DFT results

HSE06 predicts that Be2 Mg1 Se3 in Cc (lattice parameters set to MgBe2S3 values) has a calculated band gap of 3.21 eV.

HSE06 gives ordered Au2Sn0.5Si0.5Bi2 in Pm (-0.75% equibiaxial strain in (001)) a calculated band gap of 0.00 eV.

PBEsol predicts that P1 Sc1 Se1 Zr1 in R3m has a calculated band gap of 0.00 eV.

r²SCAN gives HgZn3Se3Te in R3m a calculated band gap of 0.56 eV.

HSE06 gives Nb8Ag in I4/mmm (-0.5% biaxial strain in the (001) plane) a calculated band gap of 0.00 eV.

r2SCAN-L predicts that LaAl2Si2 in P-3m1 has a calculated band gap of 0.00 eV.

r²SCAN predicts that ordered CsNa1.5Li0.5As0.5P0.5 in Pm has a calculated band gap of 0.77 eV.

rMS-RPBEl predicts that LuTi2Ga4 in I4/mmm (+3.6% uniaxial strain along [001], other dimensions held) has a calculated band gap of 0.00 eV.

PBEsol gives Sc2ZnO4 in R3m (at 12 GPa) a calculated band gap of 2.72 eV.

HSEsol predicts that Ga1 H1 Rb1 Sb1 in P3m1 has a calculated band gap of 1.28 eV.

HSE06 gives Mg2SiSeS3 in P1 a calculated band gap of 3.73 eV.

HSE06 predicts that Ti2VCu in P42/mmc (on the lattice of Ti2VAu) has a calculated band gap of 0.00 eV.

MS1 gives Mo2 Se8 Zr1 in P-3m1 a calculated band gap of 0.33 eV.

HSE06 predicts that Ag2 O4 Zn1 in I4_1/a (lattice parameters set to Ag2CdO4 values) has a calculated band gap of 2.16 eV.

HSE06+D3(BJ) predicts that ordered Si0.5Ge0.5S1.5Se0.5 in P1 has a calculated band gap of 2.89 eV.

PBEsol gives Fe2Co3Ni in P4mm a calculated band gap of 0.00 eV.